DFT results

the formation of SiF(OH)(CH3)(SiH3) and SiH4 from Si(OH)(CH3)(SiH3)2 and HF in aqueous solution (1 M undissociated species in pure water, implicit solvent only) was studied in DLPNO-CCSD(T)/CBS//B3LYP-D4 plus ωB97M-V/SMD solvation (remark: checked against only a few measurements; the continuum hydrates HF too weakly), where its Gibbs energy of reaction at 25 °C equals -148.1 kJ/mol. Within LC-ωPBE-D3(BJ)/SMD//B3LYP-D4, the formation of SiF(CH3)3 and H2O from Si(OH)(CH3)3 and HF in aqueous solution (1 M undissociated species in pure water, implicit solvent only) (remark: checked against only a few measurements; the continuum hydrates HF too weakly) is found to have a Gibbs energy of reaction at 25 °C of -43.6 kJ/mol. the reaction HCl + In(OH)2(NHInF(OH)(H2O))(H2O) → In(OH)2(NH2)(H2O) + InFCl(OH)(H2O) in water (1 M undissociated species in pure water, implicit solvent only) was studied in ωB97M-V/C-PCM//B3LYP-D4 (remark: checked against only a few measurements), where its Gibbs energy of reaction at 25 °C equals -74.8 kJ/mol. the reaction H2O2 + Zn(OH)(OSn(OH)3)(H2O)2 → Sn(OH)3(OOH) + Zn(OH)2(H2O)2 in water (1 M undissociated species in pure water, implicit solvent only) was studied in r²SCAN-D4/SMD//B3LYP-D4 (remark: checked against only a few measurements), where its Gibbs energy of reaction at 25 °C equals 19.7 kJ/mol. the aqueous reaction SiF3(Si(SiH3)3) + H2O2 → SiF3(OSi(SiH3)3) + H2O (1 M undissociated species in pure water, implicit solvent only) was studied in LC-ωPBE-D3(BJ)/SMD//B3LYP-D4 (remark: checked against only a few measurements), where its Gibbs energy of reaction at 25 °C equals -487.5 kJ/mol. the aqueous process yielding P(O)(OH)2(OSiH(OH)(SiH3)) + SiH4 from H3PO4 + SiH(OH)(SiH3)2 (1 M undissociated species in pure water, implicit solvent only) was studied in LC-ωPBE-D3(BJ)/SMD//B3LYP-D4 (remark: checked against only a few measurements), where its Gibbs energy of reaction at 25 °C equals -95.1 kJ/mol. Within LC-ωPBE-D3(BJ)/SMD//B3LYP-D4, the aqueous reaction HF + [B(OH)3(OSiH3)]⁻ → [BF(OH)3]⁻ + SiH3(OH) (1 M undissociated species in pure water, implicit solvent only) (remark: ωB97M-V favors borates' fluorination far too much, to judge by measurements; the continuum hydrates HF too weakly; continuum solvation is poor at so high a charge) is found to have a Gibbs energy of reaction at 25 °C of -50.3 kJ/mol. Within r²SCAN-D4/SMD//B3LYP-D4, the reaction HCl + In(OH)2(OInF2(H2O))(H2O) → InF2Cl(H2O) + In(OH)3(H2O) in water (1 M undissociated species in pure water, implicit solvent only) (remark: checked against only a few measurements) is found to have a Gibbs energy of reaction at 25 °C of -37.1 kJ/mol. Within DLPNO-CCSD(T)/CBS//B3LYP-D4 plus ωB97M-V/SMD solvation, the formation of SiF(OH)2(ONH2) and SiH3(OH) from NH2OH and SiF(OH)2(OSiH3) in aqueous solution (1 M undissociated species in pure water, implicit solvent only) (remark: checked against only a few measurements) is found to have a Gibbs energy of reaction at 25 °C of 20.1 kJ/mol. the formation of H2 and GeH2(OH)(GeH3) from H2O and GeH3(GeH3) in aqueous solution (1 M undissociated species in pure water, implicit solvent only) was studied in ωB97M-V/SMD//B3LYP-D4 (remark: checked against only a few measurements), where its Gibbs energy of reaction at 25 °C equals 4.1 kJ/mol and its electronic energy of reaction equals 17.1 kJ/mol. Within ωB97M-V/SMD//B3LYP-D4, the formation of Ge(OH)2(OOH)(OGeH3) and GeH3(OH) from H2O2 and Ge(OH)2(OGeH3)2 in aqueous solution (1 M undissociated species in pure water, implicit solvent only) (remark: checked against only a few measurements) is found to have a Gibbs energy of reaction at 25 °C of 15.4 kJ/mol and an electronic energy of reaction of 21.4 kJ/mol. the formation of Si(OH)4 and HfF4 from HF and Si(OH)3(OHfF3) in aqueous solution (1 M undissociated species in pure water, implicit solvent only) was studied in r²SCAN-D4/SMD//B3LYP-D4 (remark: checked against only a few measurements; the continuum hydrates HF too weakly), where its Gibbs energy of reaction at 25 °C equals -41.2 kJ/mol. Within r²SCAN-D4/SMD//B3LYP-D4, the aqueous reaction HF + H12N4O2Si4 (SMILES O[Si]1(O)N[SiH2]N[SiH2]N[SiH2]N1) → SiF(OH)2(NHSiH2NHSiH2NHSiH2NH2) (undissociated molecules at 1 mol/L in pure water, no explicit solvent) (remark: checked against only a few measurements; the continuum hydrates HF too weakly) is found to have a Gibbs energy of reaction at 25 °C of -67.1 kJ/mol. the formation of SiF(GeH3)2(SiH3) and H2 from HF and SiH(GeH3)2(SiH3) in aqueous solution (1 M undissociated species in pure water, implicit solvent only) was studied in ωB97M-V/C-PCM//B3LYP-D4 (remark: checked against only a few measurements), where its Gibbs energy of reaction at 25 °C equals -72.4 kJ/mol. Within r²SCAN-D4/SMD//B3LYP-D4, the aqueous reaction H2O + Si(OH)(GeH3)(SiH3)2 → Si(OH)2(GeH3)(SiH3) + SiH4 (undissociated molecules at 1 mol/L in pure water, no explicit solvent) (remark: checked against only a few measurements) is found to have a Gibbs energy of reaction at 25 °C of -93.1 kJ/mol. Within ωB97M-V/SMD//B3LYP-D4, the H3PO4 + Ge(OH)4 reaction leading to H2O + P(O)(OH)2(OGe(OH)3) in an aqueous medium (1 M undissociated species in pure water, implicit solvent only) (remark: checked against only a few measurements) is found to have a Gibbs energy of reaction at 25 °C of 6.2 kJ/mol and an electronic energy of reaction of -13.4 kJ/mol. Within r²SCAN-D4/SMD//B3LYP-D4, the H3PO4 + SiF3(OH) reaction leading to H2O + SiF3(OP(O)(OH)2) in an aqueous medium (1 M undissociated species in pure water, implicit solvent only) (remark: checked against only a few measurements) is found to have a Gibbs energy of reaction at 25 °C of 24.9 kJ/mol. the formation of AsH3 and InBr(OH)2(H2O) from HBr and In(OH)2(AsH2)(H2O) in aqueous solution (1 M undissociated species in pure water, implicit solvent only) was studied in ωB97M-V/C-PCM//B3LYP-D4 (remark: checked against only a few measurements), where its Gibbs energy of reaction at 25 °C equals -62.1 kJ/mol. Within LC-ωPBE-D3(BJ)/SMD//B3LYP-D4, the aqueous reaction HF + H6F2O4Si4 (SMILES F[Si]1(F)O[SiH2]O[SiH2]O[SiH2]O1) → SiF3(OSiH2OSiH2OSiH2OH) (1 M undissociated species in pure water, implicit solvent only) (remark: checked against only a few measurements; the continuum hydrates HF too weakly) is found to have a Gibbs energy of reaction at 25 °C of 14.2 kJ/mol. the formation of SiH3(OH) and GeH4 from H2O and SiH3(GeH3) in aqueous solution (1 M undissociated species in pure water, implicit solvent only) was studied in DLPNO-CCSD(T)/CBS//B3LYP-D4 plus ωB97M-V/SMD solvation (remark: checked against only a few measurements), where its Gibbs energy of reaction at 25 °C equals -63.8 kJ/mol. the SiF(SiH3)3 + H3PO4 reaction leading to HF + Si(SiH3)3(OP(O)(OH)2) in an aqueous medium (1 M undissociated species in pure water, implicit solvent only) was studied in LC-ωPBE-D3(BJ)/SMD//B3LYP-D4 (remark: checked against only a few measurements; the continuum hydrates HF too weakly), where its Gibbs energy of reaction at 25 °C equals 25.6 kJ/mol. Within PBE0-D3(BJ)/SMD//B3LYP-D4, the aqueous H2O + Ti(OH)2(OOH)(NHTi(OH)3) reaction that gives Ti(OH)3(OOH) + Ti(OH)3(NH2) (1 M undissociated species in pure water, implicit solvent only) (remark: checked against only a few measurements) is found to have a Gibbs energy of reaction at 25 °C of -39.0 kJ/mol. Within DLPNO-CCSD(T)/CBS//B3LYP-D4 plus ωB97M-V/SMD solvation, the aqueous reaction SiH2(CH3)(SiH2OH) + H2O2 → SiH2(CH3)(OSiH2OH) + H2O (undissociated molecules at 1 mol/L in pure water, no explicit solvent) (remark: checked against only a few measurements) is found to have a Gibbs energy of reaction at 25 °C of -559.2 kJ/mol. the aqueous reaction H2O + Ti(NH2)3(NHTi(NH2)3) → Ti(NH2)4 + Ti(OH)(NH2)3 (undissociated molecules at 1 mol/L in pure water, no explicit solvent) was studied in r²SCAN-D4/SMD//B3LYP-D4 (remark: checked against only a few measurements), where its Gibbs energy of reaction at 25 °C equals -88.4 kJ/mol. Within ωB97M-V/C-PCM//B3LYP-D4, the formation of InBrCl2(H2O) and SbH3 from HBr and InCl2(SbH2)(H2O) in aqueous solution (1 M undissociated species in pure water, implicit solvent only) (remark: checked against only a few measurements) is found to have a Gibbs energy of reaction at 25 °C of -28.1 kJ/mol. the B(OH)2(NHBH2) + H3PO4 reaction leading to BH2(NH2) + P(O)(OH)2(OB(OH)2) in an aqueous medium (1 M undissociated species in pure water, implicit solvent only) was studied in ωB97M-V/SMD//B3LYP-D4 (remark: checked against only a few measurements), where its Gibbs energy of reaction at 25 °C equals -28.8 kJ/mol and its electronic energy of reaction equals -31.6 kJ/mol. the aqueous reaction NH3 + Ga(OH)2(OGa(OH)2(H2O))(H2O) → Ga(OH)2(NH2)(H2O) + Ga(OH)3(H2O) (undissociated molecules at 1 mol/L in pure water, no explicit solvent) was studied in ωB97M-V/C-PCM//B3LYP-D4 (remark: checked against only a few measurements), where its Gibbs energy of reaction at 25 °C equals 7.8 kJ/mol. Within PBE0-D3(BJ)/SMD//B3LYP-D4, the aqueous reaction HF + H14F2Si10 (SMILES F[Si]1(F)[SiH]2[SiH2][SiH]3[SiH2][SiH]([SiH2]2)[SiH2][SiH]1[SiH2]3) → H15F3Si10 (SMILES F[Si](F)(F)[SiH]1[SiH2][SiH]2[SiH2][SiH2][SiH2][SiH]([SiH2]2)[SiH2]1) (1 M undissociated species in pure water, implicit solvent only) (remark: checked against only a few measurements; the continuum hydrates HF too weakly) is found to have a Gibbs energy of reaction at 25 °C of -89.3 kJ/mol. the aqueous reaction H3PO4 + Zr(OH)3(NH2) → NH3 + Zr(OH)3(OP(O)(OH)2) (undissociated molecules at 1 mol/L in pure water, no explicit solvent) was studied in DLPNO-CCSD(T)/CBS//B3LYP-D4 plus ωB97M-V/SMD solvation (remark: checked against only a few measurements), where its Gibbs energy of reaction at 25 °C equals -71.5 kJ/mol. the aqueous HF + Sn(OH)3(OSi(OH)3) reaction that gives SiF(OH)3 + Sn(OH)4 (1 M undissociated species in pure water, implicit solvent only) was studied in DLPNO-CCSD(T)/CBS//B3LYP-D4 plus ωB97M-V/SMD solvation (remark: checked against only a few measurements; the continuum hydrates HF too weakly), where its Gibbs energy of reaction at 25 °C equals -40.5 kJ/mol. the aqueous reaction H2O + GeF3(SiH3) → GeF3(OH) + SiH4 (undissociated molecules at 1 mol/L in pure water, no explicit solvent) was studied in r²SCAN-D4/SMD//B3LYP-D4 (remark: checked against only a few measurements), where its Gibbs energy of reaction at 25 °C equals 1.9 kJ/mol. the aqueous HF + Si(OH)3(NHSi(OH)3) reaction that gives Si(OH)3(NH2) + SiF(OH)3 (1 M undissociated species in pure water, implicit solvent only) was studied in PBE0-D3(BJ)/SMD//B3LYP-D4 (remark: checked against only a few measurements; the continuum hydrates HF too weakly), where its Gibbs energy of reaction at 25 °C equals -70.1 kJ/mol.